First-principles data

Crystal	System	Theory	Remark	Result
single gas-phase pair of neutral Ne and Bi atoms	for the lowest-energy unrestricted determinant found	scalar-relativistic r2SCAN	-	spin-squared expectation value ⟨S²⟩ at 3.25 Å 3.75; spin-squared expectation value ⟨S²⟩ at 3.5 Å 3.75
gaseous RuCl2	-	r2SCAN-D4//PBE0-D3(BJ)	spin-orbit coupling is treated only roughly	energy of the broken-symmetry triplet relative to the quintet 71.0 kJ/mol
amorphous InGaZnO4	O atom (bonded to 2 Ga and 1 Zn; 3.92 Å from the defect) at an O vacancy (charge 0; the missing O was bonded to 1 Ga and 3 Zn; nearest metals Zn at 1.7 Å, Zn at 1.8 Å, Ga at 1.8 Å, Zn at 2.6 Å and In at 3.4 Å)	DFT-r2SCAN	such values missed their lab check; a learned potential made the glass	nuclear quadrupole coupling constant C_Q of ¹⁷O 3.51 MHz; asymmetry parameter η of the electric field gradient tensor 0.69
self-trapped holes (a peroxide at charge +2) in amorphous In-Ga-Zn oxide (In:Ga:Zn = 1:2:1)	on atoms within a few Å of an O site at the top of the valence band, originally bonded to Ga at 1.78 Å, Zn at 1.96 Å, In at 2.02 Å	HISS	a learned potential made the glass; not checked against measurements, and a related check on crystals missed; a single hole may be bound too weakly; one site in one model; includes a lasting rearrangement of the glass	double donor level (+2/+1) below Ec 2.03 eV; double donor level (+2/+1) above Ev 1.68 eV